Calculated properties

Experiment gives SrF2 (Fm-3m) an ionisation energy of 10.96 eV (printed as work function, counted from valence band top). A (0 0 1)-oriented surface of SrF2 (strontium fluoride) [No. 62] (14.8 Å thin film) was studied in revPBE, where its ionization potential equals 7.04 eV.
A sheet of InTe [P63/mmc] (3 layers) was studied in PW91, where its ionization potential equals 4.92 eV.